* ZnBi₂O₄ (C2/m), (010) face, film thickness 8.5 Å: GGA-PBEsol electron affinity χ 3.2 eV
* Hg₂Zn₃Te₅ (Cm), (010) face, film thickness 8.8 Å: LDA electron affinity χ 4.0 eV
* NaSO₂ (P2/c), (001) face, film thickness 5.8 Å: LDA electron affinity χ 1.8 eV
* BeHg₂Te₃ (Cmc2₁), (100) face, film thickness 13.1 Å: GAM electron affinity χ 3.8 eV
* chromium(II) bromide (P4₂/mnm), (001) face, film thickness 5.6 Å: HSE electron affinity χ 5.4 eV
* AcScTeO6 (P312), (11-20) surface, 5.4 Å film: GGA-PBEsol electron affinity χ 4.4 eV
* MgCdZnSe₃ (P6₃mc), (101̄0) face, film thickness 3.6 Å: HSE electron affinity χ 3.2 eV
* Hg₃S₂Se (Cc), (010) face, film thickness 6.3 Å: HISS electron affinity χ 4.3 eV
* rock-salt silver chloride, (001) face, film thickness 8.2 Å: LDA electron affinity χ 5.0 eV; vs experimental value: AgCl (Fm-3m): electron affinity = 3 eV
* Sn₃Ge₂Se₁₀ (C2/m), two-dimensional (2D) nanosheet, 2-layer stack: PBEsol+D3(BJ) electron affinity χ 5.4 eV
* K₂Pd₃Te₄ (Fmmm), (001) face, film thickness 13.5 Å: LDA electron affinity χ 3.3 eV
* PbSbO₂I (Cmcm), (100) face, film thickness 5.7 Å: HISS electron affinity χ 4.5 eV
* Rb₂MgZn₂Se₄ (C2/m), (010) face, film thickness 8.0 Å: HISS electron affinity χ 2.7 eV
* wolframite-type scandium niobate (P2/c), (110) face, film thickness 11.0 Å: HSE12s electron affinity χ 3.0 eV
* Rb₂PtH₆ (Fm3̄m), (110) face, film thickness 8.9 Å: sX-LDA electron affinity χ 1.7 eV
* cadmium iodide, two-dimensional (2D) nanosheet: optPBE-vdW electron affinity χ 4.1 eV
* Pb2Sn4S3Se3 (P-3m1), (10-10) surface, 10.8 Å film: BEEF-vdW electron affinity χ 4.4 eV
* InSbSe (Cm), two-dimensional (2D) nanosheet, 2-layer stack: r²SCAN+D3(BJ) (remark: doubtful) electron affinity χ 3.6 eV
* B₅P₂AsSb₂ (Imm2), (010) face, film thickness 6.8 Å: r²SCAN+SOC electron affinity χ 4.7 eV
* GaAl2As3 (Pmn21), (100) surface, 10.0 Å film: HISS electron affinity χ 4.3 eV
* In2Ga2BAs5 (R3m), (11-20) surface, 8.0 Å film: GGA-PBEsol electron affinity χ 4.1 eV
* InGaAsSb (P3m1), (112̄0) face, film thickness 8.6 Å: HSE electron affinity χ 3.6 eV
* Cs2RuCl6 (Fm-3m), (110) surface, 10.7 Å film: r²SCAN+D3(BJ) electron affinity χ 5.8 eV
* HfTiSe4 (Imma), (110) surface, 10.3 Å film: HISS electron affinity χ 5.1 eV